DFT results

crystal, space group, case, functional, result
RbScO2, P6_3/mmc, -, r²SCAN, B_0 106 GPa
In7Bi, Fm-3m, -, r²SCAN, bare plasma frequency ω_pl 6.90 eV; Fermi-surface rms average of v_F 10.1 ×10⁵ m/s; product of electrical resistivity ρ and carrier mean free path λ 11.4 ×10⁻¹⁶ Ω m²
Li2CuHgCl6, P1, -, r²SCAN, net magnetization 0.0 μB per atom
Y3GaO, Pm-3m, -, r²SCAN, color coordinate L* 82; a* value 6; CIE b* 4; chroma C* 7
ScNi2RuC, P4/mmm, -, r²SCAN, stiffness coefficient c11 312 GPa; stiffness coefficient c12 172 GPa; stiffness coefficient c13 131 GPa; stiffness coefficient c33 470 GPa; stiffness coefficient c44 73.8 GPa; stiffness coefficient c66 40.2 GPa
C13H15NO5, P-1, -, r2SCAN+rVV10, principal component of the electric field gradient at the nitrogen site 3.09 ×10²¹ V/m²; nitrogen electric field gradient (EFG) asymmetry parameter 0.62; unsigned quadrupole coupling constant (QCC) of N 1.53 MHz; max. NQR freq. (N) 1.38 MHz
CdAsBr, P21/m, -, r2SCAN+rVV10, in-plane electron mass 0.23 m_0; electron density-of-states effective mass 0.41 m_0; electron effective density of states (Nc) at room temperature 6.6e+18 cm^-3; E_CB2 − E_CB1 0.92 eV; effective hole mass 0.94 m_0; effective mass of holes within the layers 0.68 m_0
Sc2NiIr, Fm-3m, -, r²SCAN, heat of formation -0.8 eV per atom
SrMgAsBr, R-3m, -, r2SCAN+rVV10, m_e* (∥ ab) 0.31 m_0; electron effective mass m_e* along the c direction 1.7 m_0
Ba2Au3In4Ge, P-4m2, -, r²SCAN, real part of the dielectric constant at a wavelength of 633 nm -7.9; dielectric loss factor ε″ at 633 nm wavelength 17
La3AuGe3, Imm2, -, r²SCAN, "Ge 4s PDOS per atom integrated over occupied states 1.4; germanium 4s band centre (filled states only, Fermi level at zero) -8.47 eV; Ge 4p PDOS per atom integrated over occupied states 2.9; germanium 4p band centre (filled states only, Fermi level at zero) -2.44 eV"
lead titanium oxide, Cc, -, r²SCAN, Bader partial charge averaged over Pb sites 1.35 e; Bader partial charge averaged over Ti sites 2.31 e; Bader partial charge averaged over O sites -1.22 e
HfNi2B4, Immm, -, r²SCAN, unsigned quadrupole coupling constant (QCC) of Ni 10.7 MHz; max. NQR freq. (Ni) 5.77 MHz
palladium(II) disulfate, P2_1/c, -, r²SCAN, Pd 4d PDOS per atom integrated over occupied states 8.3; occupied Pd 4d band centre relative to the VBM -1.71 eV; S 3p PDOS per atom integrated over occupied states 1.1; occupied S 3p band centre relative to the VBM -6.63 eV; O 2p PDOS per atom integrated over occupied states 4.7; occupied O 2p band centre relative to the VBM -3.74 eV
C16H16N2O2S, P-1, -, r2SCAN+rVV10, calculated minimum direct energy gap 2.63 eV
FeV(PO4)2, P1, -, r2SCAN+U, opposite-spin valence band edge below the VBM 0.64 eV; energy separation between the spin-up and spin-down conduction band minima 0.01 eV
YAuIn3, I4mm, -, r²SCAN, atomic volume 24 Å³/atom
Pd4CuAg, P4/mmm, -, r²SCAN, imaginary dielectric function ε_2 (interband only) at 3 eV 9.6; imaginary dielectric function ε_2 (interband only) at 5 eV 5.3
Ba2Zn3InGe4, P-4m2, -, r²SCAN, bare Drude plasma energy 4.62 eV; lowest principal unscreened plasma frequency 0.91 eV; energy of the lowest-lying plasmon 12.10 eV; percentage of solar radiation absorbed by an opaque slab 44 %; visible light transmittance of a 10 nm film 19 %; hyperbolic spectral bandwidth Δ(ħω) 0.68 eV
Ba5PtN, C2/c, -, r²SCAN, density of states at the Fermi level 0.56 per eV per atom
Sr2YWO6, C2/m, -, r2SCAN+U, stiffness coefficient c44 56.9 GPa; stiffness coefficient c55 89.2 GPa; stiffness coefficient c66 40.3 GPa; stiffness coefficient c15 19.3 GPa; stiffness coefficient c25 -25.4 GPa; stiffness coefficient c35 -21.9 GPa
Ti4Ru5Ga, P4/mmm, 99Ru Mössbauer spectrum, r²SCAN, site-averaged isomer shift δ_IS (rel. to Ru metal) -0.10 mm/s
Zr2At3Cl3, Amm2, -, r2SCAN+rVV10 shifted to the HSE06 gap, n_∞ 3.20; optical dielectric constant 10.3; Δn(λ → ∞) 2.383; Δn(589 nm) 1.792; threshold energy for direct absorption of 1 per micrometer 0.81 eV; calculated offset of the absorption onset above the band gap 0.09 eV
Mg2Ag5Ga5, C2/m, -, r²SCAN, bare Drude plasma energy 6.94 eV; lowest principal unscreened plasma frequency 6.38 eV; energy of the lowest-lying plasmon 11.68 eV; −Re(ε)/Im(ε) at a wavelength of 633 nm 1.1; percentage of solar radiation absorbed by an opaque slab 19 %; visible light transmittance of a 10 nm film 19 %